Computed values

Zr2FeSi3 [P63/mmc, hexagonal]
functional: PBEsol+DMFT
highest long-lived on-site d-electron moment in the paramagnetic (PM) phase: 0.359 μ_B
largest instantaneous d-shell magnetic moment: 1.711 μ_B
quasiparticle mass renormalisation: 1.229